PBEsol on HSE06 geometries run on InGaZnO4 (P2/m), Si on Ga's site next to a vacancy of In, Ga and Zn ordered in rows, charge -1, spin 1/2, on the In site with 6 O at a mean 2.19 Å, about C1 symmetry, nucleus: Si with 4 O at 1.62 to 1.68 Å, part of the defect, 3.82 Å from the atom with the most spin (remark: the isotropic part lacks core polarization) finished: ²⁹Si a_iso = 0.33 MHz, axial component b of the ²⁹Si hyperfine tensor (A∥ = a + 2b) = -0.17 MHz
r2SCAN+rVV10 run on lone Pt atom on a free-standing graphene sheet with a 555777-type double vacancy (remark: not checked against measurements) finished: through-sheet diffusion barrier from where the atom lands = 2.87 eV
r2SCAN run on O_i in a-In-Ga-Zn-O (In:Ga:Zn = 2:1:3), at a site where it rests at charge 0 as a peroxide ion, with O bonded to Zn at 2.14 Å, In at 2.27 Å, In at 2.34 Å, and O bonded to Zn at 2.06 Å, Zn at 2.07 Å, Ga at 2.23 Å (remark: a learned potential made the glass; not checked against measurements, and a related check on crystals missed; a single hole may be bound too weakly; one site in one model) finished: (0/-1) CTL below the CBM = -0.31 eV, (0/-1) CTL above the VBM = 1.43 eV
vdW-DF2 run on SiMe3Cl adsorbed on θ-TaN(0001), with a full layer of NH in the places of the next N, coverage 1.12 per nm², intact (remark: not checked against measurements; an idealized termination) finished: adsorption energy, negative when adsorption is favourable = -0.44 eV
scalar-relativistic ωB97M-V run on pair of neutral Nb and Sb atoms in vacuum, lowest electronic state found, head-on collision, by centre-of-mass energy (remark: not checked against measurements) finished: minimum internuclear distance at a collision energy of 1 eV = 2.029 Å, minimum internuclear distance at a collision energy of 3 eV = 1.940 Å, minimum internuclear distance at a collision energy of 10 eV = 1.762 Å, minimum internuclear distance at a collision energy of 30 eV = 1.524 Å, minimum internuclear distance at a collision energy of 100 eV = 1.224 Å, minimum internuclear distance at a collision energy of 300 eV = 0.951 Å
transition-state theory on rev-vdW-DF2//r2SCAN+rVV10 run on non-crystalline Al2O3 with 7.2 surface OH groups per square nanometer, reaction [C4H11O3Si]* + Mo(CO)6 → [C4H11O3Si]Mo(CO)5* + CO at a full inhibitor layer of butyltrihydroxysilane (bound by Si(nBu)(OH)3 + OH* → SiC4H11O3* + H2O; 3.6 per nm²), less one molecule per cell,, 1.11 nm² cell, gas at 10 Pa (remark: not checked against measurements; one patch of a glass that a learned potential made; the reference layer relaxed to a lower form; the slab has a lower form; with estimated vibrations) finished: log10(r_net / s⁻¹) per site at 150 °C, competing reactions neglected = -10.9, log10(r_net / s⁻¹) per site at 250 °C, competing reactions neglected = -8.8, log10(r_net / s⁻¹) per site at 350 °C, competing reactions neglected = -7.4
r2SCAN+rVV10 run on bare Ru(0001), C atom (in C10H10ClHf; bonded to H, 2 C and Hf; one of 8 alike) of reacted HfCp2Cl2 (split into C10H10ClHf (on Ru) and Cl (on Ru)), coverage 0.99 per nm² (remark: other products may be lower) finished: C–H bond length = 1.08 Å, min. C-C bond distance = 1.41 Å, max. C-C bond distance = 1.42 Å, C–Hf bond length = 2.51 Å, height h above the top non-H atom of the adsorbate-free slab = 4.1 Å
r2SCAN-D4//ωB97X-D3(BJ) run on gas-phase electron-impact dissociative ionization CoCl(CO)2 + e⁻ → Cl⁺ + Co(CO)2 + 2e⁻ (remark: not checked against measurements; the double hybrid and the other functionals disagree) finished: thermochemical threshold at 0 K = 16.92 eV
r2SCAN+rVV10 run on YF3(010) slab, reaction Y(acac)3* → Y vacancy + Y(acac)3(g) at a top Y atom (originally bonded to 8 F), 1.66 nm² cell (remark: not checked against measurements; a state may be metastable) finished: desorption energy of the etching product = 4.75 eV
HSE06 run on cassiterite (O2Sn), vacancy–N defect pair (V_O–N_O), in its lowest form at each charge (remark: the supercell may bias an open shell's anisotropy; not checked against measurements) finished: lowest principal value of the defect elastic dipole, q = +2, Fermi energy at the valence-band maximum (expansion positive) = -5.3 eV, intermediate principal component of the defect elastic dipole in charge state +2, Fermi energy at the valence-band maximum, positive for a defect that expands the host = 10.6 eV, maximum principal elastic dipole, charge +2, E_F − E_VBM = 0 (positive for expansion) = 13.3 eV
r2SCAN-D4//ωB97X-D3(BJ) run on gas-phase dissociative ionization e⁻ + SiMe2(OEt)2 → SiMe(OEt)2 + CH3⁺ + 2 e⁻ (remark: not checked against measurements) finished: thermochemical threshold at 0 K = 13.88 eV
ωB97M(2)//PBE0-D3(BJ) run on the gas-phase reaction MoH6 + H2O → MoH5(OH) + H2 (remark: not checked against measurements) finished: reaction enthalpy at 298 K = -158.4 kJ/mol